DFT results

r2SCAN gives the N_O defect in α-quartz O2Si (charge -1, C1 symmetry, atom: the defect's N, with 2 Si as neighbours) a bond angle Si-N-Si of 135 degrees.